First-principles data

formula  space group  system  theory  remark  result
CdTe  F-43m  90° Shockley partial dislocation, Burgers vector 1/6⟨112⟩, line along ⟨110⟩, glide plane (111), core structure: glide set, unreconstructed, dipole array with cores 22 Å apart  r²SCAN  not checked against measurements; the cell has little or no gap, so it may not be converged  length of the most compressed Cd-Te bond, Te core 2.75 Å; largest Cd–Te bond distance at the Te core 2.99 Å
polar Pca2₁ phase of Hf0.5Zr0.5O2 with 6.25 cat.% Cd and compensating vacancies on 3.12% of O sites  -  fully relaxed at zero stress, one Hf15Zr15Cd2O62 special quasirandom structure, uniform switching path that exchanges the polar and spacer layers  r2SCAN+rVV10  -  mean anion shift relative to the cation sublattice 0.536 Å; mean effective charge of an anion over its switching displacement -1.97 e